Computed values

At the DFT-HSE06 level, a (11-20)-oriented film of BaLa3 (~11 Å thick) shows a computed electronic band gap of 0.00 eV. According to DFT-PBEsol, a (11-20) slab of SrAuAs [P-6m2, hexagonal] (t_film = 4.4 Å) (remark: doubtful: the gap is so narrow that the bands may be crossed or inverted) has a computed electronic band gap of 0.11 eV. At the HISS level, the (110) surface of In2AlAs3 [C2221] (5.6 Å film) (remark: doubtful: the cells may differ in a second way, such as a distortion that only some of them made, so their differences needn't come from the stated change) shows a computed electronic band gap of 1.02 eV. According to MS-PBEl, a (10-11) slab of PtAg [R-3m, rhombohedral] (t_film = 7.2 Å) has a computed electronic band gap of 0.00 eV.